Computed values

Formula, Space group, System, Theory, Remark, Result
Co₆GdLaB₄, "P6/mmm, No. 191", -, MACE-MPA-0 (machine-learned potential), -, B_0 199 GPa
CdZnBe₂Se₄, "Pc, No. 7", -, GGA-PBEsol, -, lowest zone-center optical phonon frequency (negative if imaginary) 50.75 cm-1
AlMnSi, "I4/mmm, No. 139", same cell size and shape as MnGaSi, PBEsol+SOC, -, calculated E_gap 0.00 eV
In₄AsBi₃, "R3m, No. 160", -, GGA-PBEsol, -, enthalpy of formation 0.03 eV/atom
Cd₂Pb₂S₃Se, "R3̄m, No. 166", -, r2SCAN meta-GGA, -, cell parameter a 4.061 Å; lattice constant c 40.16 Å; density 7.072 g/cm³; average nearest-neighbor distance 2.849 Å
Al₂CuZr, "P4/mmm, No. 123", -, optB88-vdW, -, D(E) averaged from about 0.2 eV below to about 0.2 eV above E_F 0.393 states/eV per atom; Fermi-surface average of v_F 5.430 10⁵ m/s
Fe₂Sb₂O₇, "C2/m, No. 12", -, r2SCAN meta-GGA, not the ground state, volume per atom 14.0 A^3/atom
W3V, P4/mmm, -, HSE06 hybrid DFT, -, Fermi-surface average of v_F 8.357 10⁵ m/s